First-principles data

At the r²SCAN+rVV10 level, MoCl5 adsorbed on hydroxylated h-La2O3(0001) with 10.0 OH nm⁻² (1.20 nm² of surface per supercell) (remark: includes a rearrangement of the surface; the slab has a lower form; the surface has many forms, and lower ones may exist) shows a shortest distance from the molecule's Mo to the surface's O of 1.75 Å, a shortest distance from the molecule's Cl to the surface's La of 3.00 Å, a shortest distance from the molecule's Cl to the surface's H of 2.16 Å, an elongation of the molecule's most stretched Mo-Cl bond on adsorption of 15 % and a net Bader charge of the adsorbed molecule of -0.67 e.